Simulation summary

According to DFT-PBEsol, La$_{3}$BiO$_{6}$ [R$\bar{3}$] has a heat of formation of -2.89 eV atom⁻¹.

At the optB88-vdW level, Hg$_{4}$S$_{3}$Se [I4/mmm] shows a heat of formation of -0.11 eV atom⁻¹.

At the LAK level, LaInSe$_{2}$ [Pmn2$_{1}$] shows a heat of formation of -1.55 eV atom⁻¹.

At the revTPSS level, LaRuSn$_{3}$ [I4mm] shows a heat of formation of -0.55 eV atom⁻¹.

According to DFT (LDA), Ba3Sr3B2P2O6 [P-6m2] has a heat of formation of -2.63 eV atom⁻¹.

According to DFT-PBEsol, Sc4La3BiO12 [P1] has a heat of formation of -3.29 eV atom⁻¹.

At the DFT (LDA) level, SrTiSb [I4/mmm] (remark: doubtful: it includes the strain energy of another functional's geometry) shows a heat of formation of -0.59 eV atom⁻¹.

At the hybrid DFT (HSE06) level, CoNiAg [I4mm] (remark: doubtful: the cell isn't fully relaxed) shows a heat of formation of 0.08 eV atom⁻¹.

According to r2SCAN-L, MgCdZnSe$_{2}$S [C2] (remark: doubtful: it includes the strain energy of another functional's geometry) has a heat of formation of -0.99 eV atom⁻¹.

According to MS-PBEl, AuInGeO4 [I-4] (remark: doubtful: it includes the strain energy of another functional's geometry) has a heat of formation of -0.92 eV atom⁻¹.

At the PET-MAD-S 1.6 (machine-learned potential) level, Ti$_{2}$Mg [Cmcm] shows a heat of formation of 0.18 eV atom⁻¹.

According to hybrid DFT (HSE06), V$_{5}$In [Cmmm] (remark: doubtful: it includes the strain energy of another functional's geometry) has a heat of formation of -0.01 eV atom⁻¹.